First-principles data

Compound	Case	Functional	Remark	Initial-state energy on the reaction path, measured from the bare neutral dangling bond and isolated HF [eV]
Si dangling bond (three Si back bonds) near the interface of HfO2/SiO2/Si(001)	0.6 Å into the Si from interface 4, the lower (001) face of Si against SiO2, total charge 0, reaction: Si• + HF → Si-F + H	LC-ωPBE	one path at one site in one model; the released atom ends up bonded, not free; the reactants have a lower arrangement; not checked against measurements	-0.09
Si(110) surface covered with SiO2	Si dangling bond (backed by three Si, a centre of the Pb family) near the interface, 0.7 Å into the Si from interface 2, total charge 0, reaction: Si• + HF → Si-F + H	HSE	one path at one site in one model; the released atom ends up bonded, not free; an end point may not be fully relaxed; the path dips below its start; not checked against measurements	0.45